{"compound": "4H-SiC", "space_group": "P63mc", "system": "P on Si's site next to interstitial N, 4H polytype, charge +1, C1 symmetry, local vibrational mode: the 2nd highest of 4, mainly a stretch of C-P", "method": "RPBE at r2SCAN's lattice", "harmonic wavenumber [cm-1]": 1013}
{"compound": "reaction IrO(MeCp)* → Ir(MeCp)* + O* on Ir(100)", "method": "optB88-vdW//rev-vdW-DF2", "remark": "the same calculation in rev-vdW-DF2 missed its lab check; an adsorbate's ring lies on the surface, and has nearly left its metal", "activation barrier from the adsorbed reactant [eV]": 0.60}
{"compound": "amorphous In-Zn oxide (In:Zn = 1:5)", "system": "O atom (bonded to 1 In and 3 Zn; 3.24 Å from the defect) at an O vacancy holding one H (charge +1; as H on metal; the missing O was bonded to 1 In and 3 Zn; nearest metals In at 2.0 Å, Zn at 2.1 Å, Zn at 2.3 Å, Zn at 3.1 Å and Zn at 3.2 Å)", "method": "DFT (r2SCAN)", "remark": "such values missed their lab check; a learned potential made the glass", "quadrupole coupling C_Q of ¹⁷O [MHz]": 2.83, "field-gradient asymmetry η": 0.52}
{"compound": "wurtzite GaN with Be on 25% of the cation sites and Sn on 25% of the cation sites", "system": "stress-free, one quasi-random Ga24Be12Sn12N48 cell, lowest unconstrained path found for polarization reversal in 48 formula units", "method": "DFT (LDA)", "remark": "not checked against measurements", "switching barrier [meV per formula unit]": 95.0}
{"compound": "dissociation of adsorbed SiCl4 into adsorbed SiCl3 and Cl on Co/Si-terminated CoSi(100) at a preadsorbed Si coverage of 13.7 nm⁻²", "system": "supercell area of 1.17 nm²", "method": "optB88-vdW//rev-vdW-DF2", "remark": "the same calculation in rev-vdW-DF2 missed its lab check on clean surfaces' barriers; the saddle is mainly another motion than the bond's breaking; it binds differently on the clean surface", "energy of the transition state less that on the clean surface, both relative to the gas [eV]": 0.17}
{"compound": "clean GaAs(110), strained by −3.0% in its plane", "system": "reaction AsH3(g) → AsH2* + H* (dissociative adsorption; AsH2 goes to the Ga atom and H to the As atom) at two bonded surface atoms (bare Ga and bare As), 1.27 nm² cell", "method": "transition-state theory on r2SCAN+rVV10", "remark": "this method missed its lab check on barriers", "log10 of the rate of crossing the barrier in s⁻¹ (from the gas at 1 Torr, per free site, 400 °C)": -1.6, "log10 of the rate of crossing the barrier in s⁻¹ (from the gas at 1 Torr, per free site, 550 °C)": -0.8, "log10 of the rate of crossing the barrier in s⁻¹ (from the gas at 1 Torr, per free site, 700 °C)": -0.1, "log10 of the rate constant of crossing the barrier in s⁻¹ (from the adsorbed state, 400 °C)": 4.4, "log10 of the rate constant of crossing the barrier in s⁻¹ (from the adsorbed state, 550 °C)": 5.9, "log10 of the rate constant of crossing the barrier in s⁻¹ (from the adsorbed state, 700 °C)": 7.0}
{"compound": "B-Nb2O5", "space_group": "C2/c, No. 15", "system": "selenium atom occupying an oxygen lattice site (Se_O), site 8f (2 × Nb, mean bond length 1.94 Å)", "method": "DD-RSH-CAM", "distance from the Se atom to its nearest neighbour, O (charge +6) [Å]": 1.63, "displacement of the Se atom from the lattice site (charge +6) [Å]": 1.47, "distance from the Se atom to its nearest neighbour, O (charge +4) [Å]": 1.71, "displacement of the Se atom from the lattice site (charge +4) [Å]": 1.36, "distance from the Se atom to its nearest neighbour, Nb (charge 0) [Å]": 2.30, "displacement of the Se atom from the lattice site (charge 0) [Å]": 0.61}
{"compound": "the reaction MoI4* → MoI3* + I* on Mo(110) precovered with 10.7 O per nm²", "system": "1.12 nm² cell", "method": "harmonic transition-state theory on r2SCAN+rVV10//rev-vdW-DF2", "remark": "the same calculation in rev-vdW-DF2 missed its lab check on clean surfaces' barriers; the layer has a lower arrangement that the search missed; the saddle has no imaginary mode on a rigid slab; the layer rearranges into a higher form than its reference, and a lower one may exist; may be too fast, as any rise to the separated fragments isn't counted", "log10 of the reaction probability per collision from the gas (300 °C, if the layer doesn't block it)": 0.0}
{"compound": "elementary step Pt(CH3)2(CO)2* + * → Pt(CH2)(CH3)(CO)2* + H* on Pt(111)", "method": "harmonic transition-state theory on optB88-vdW//rev-vdW-DF2", "remark": "the same calculation in rev-vdW-DF2 missed its lab check on barriers", "log10 of the forward rate constant in s⁻¹ (200 °C)": 3.0, "log10 of the forward rate constant in s⁻¹ (300 °C)": 4.7, "log10 of the forward rate constant in s⁻¹ (400 °C)": 5.9, "log10 of the reaction probability per collision from the gas (300 °C)": 0.0}
{"compound": "gas-phase dissociation ZrH(iPr)3 → ZrH(iPr)2 + iPr", "method": "ωB97M-V//ωB97X-D3(BJ)", "remark": "not checked against measurements", "bond dissociation energy at 0 K [eV]": 2.75}
{"compound": "surface-fluorinated monoclinic HfO2(001) bearing 7.6 bridging fluorine atoms per square nanometer", "system": "Mo atom (in F5Mo; bonded to 5 F, and to O of the surface) of reacted MoF6 (split into F5Mo (on Hf and O) and F (on Hf)), surface coverage 0.95 nm⁻²", "method": "PBEsol ΔSCF on r2SCAN+rVV10 geometries", "remark": "its lab check passed, but had no case like this; one of several forms of this termination; the surface is metastable, as it has a lower form; its calibration, in a metal, may not carry over; other products may be lower; less sure, as electrons probably drifted into a level that the hole pulls down; functionals disagree widely; less sure for a transition metal in a compound", "core-level Mo 3d5/2 binding energy (from the vacuum level of the adsorbate-free surface, calibrated to one measured line) [eV]": 240.20}
{"compound": "SiMe3(NMe2) adsorbed on bare rutile GeO2(110)", "system": "not dissociated, surface concentration 0.93E14 cm-2", "method": "r2SCAN+rVV10", "remark": "at best metastable, as a reacted form is lower in r2SCAN+rVV10", "deformation energy of the surface [eV]": 1.36, "deformation energy of the adsorbate [eV]": 0.63, "interaction energy of the deformed adsorbate and surface [eV]": -3.29, "nonlocal dispersion term of the adsorption energy [eV]": -0.68}